{"formula": "In-Ga-Zn oxide (amorphous, 1:1:2 metal atomic ratio)", "case": "O vacancy (charge +1; the missing O was bonded to 1 In and 2 Zn; nearest metals Zn at 2.0 Å, Zn at 2.3 Å, In at 2.3 Å, Ga at 3.3 Å and Ga at 3.5 Å)", "xc": "HSE", "remark": "not checked against measurements; a learned potential made the glass; it may ionize in a larger cell", "energy relative to the average of the two neighboring charge states (positive if this form is never stable) [eV]": 0.91}
{"formula": "hexagonal trititanium aluminide", "sg": "No. 194", "case": "chemical (antisite) disorder, chemical long-range order 0.00 on a scale from 0 for random to 1 for ordered, stationary atoms, mean over directions", "xc": "r²SCAN + Kubo-Greenwood on PBEsol geometries", "remark": "not checked against measurements", "residual resistivity ρ0 [μΩ·cm]": 194}